DFT results

When Ag3F5 (C2/m, #12) is calculated with r²SCAN, the calculated band gap Eg is 0.00 eV.
We ran r²SCAN on Ca4N4Zr (P-1, #2) and found that its calculated band gap Eg is 1.63 eV.
We ran HSE on Ba5Mn4O21Y8 (I4/m, #87) and found that its calculated band gap Eg is 3.24 eV.
We ran HSE on KLiS2Zn (I-4m2, #119) and found that its calculated band gap Eg is 3.67 eV.